DFT results

We ran DFT-r2SCAN on ordered GaAs0.625Sb0.375 in Cm (remark: doubtful: it includes the strain energy of another functional's geometry) and found that its formation energy from the elements is -0.34 eV per atom.

We ran DFT-PBEsol on Pt2Zn3 in P63/mmc and found that its formation energy from the elements is -0.23 eV per atom.

We ran SevenNet-l3i5 (machine-learned potential) on ordered Cd0.25Zn0.75S0.5Se0.5 in P3m1 and found that its formation energy from the elements is -0.69 eV per atom.

We ran r2SCAN+D3(BJ) on BiSbCl in Cm (remark: doubtful: it includes the strain energy of another functional's geometry) and found that its formation energy from the elements is -0.42 eV per atom.

When ZrTa5C6 in P-3m1 is calculated with PET-OMAD-S (machine-learned potential), the formation energy from the elements is -0.76 eV per atom.

When MgB12C2 in R-3m is calculated with optB86b-vdW (remark: doubtful: it includes the strain energy of another functional's geometry), the formation energy from the elements is -0.05 eV per atom.

When MoVS2Te2 in P3m1 is calculated with rVV10 (remark: doubtful: it includes the strain energy of another functional's geometry), the formation energy from the elements is -0.51 eV per atom.

When Li2AuAgZn2 in P-6m2 is calculated with SevenNet-l3i5 (machine-learned potential), the formation energy from the elements is -0.31 eV per atom.

We ran PET-OMat-S (machine-learned potential) on Hf3Ge2 in P4/mbm and found that its formation energy from the elements is -0.69 eV per atom.

When ordered Ga0.75Al0.25P0.75Sb0.25 in Pmm2 is calculated with WC (remark: doubtful: it includes the strain energy of another functional's geometry), the formation energy from the elements is -0.30 eV per atom.

When Al2CO in P-6m2 is calculated with SevenNet-l3i5 (machine-learned potential), the formation energy from the elements is -1.23 eV per atom.

When NbSe2 in P63/mmc is calculated with r2SCAN+rVV10, the formation energy from the elements is -0.97 eV per atom.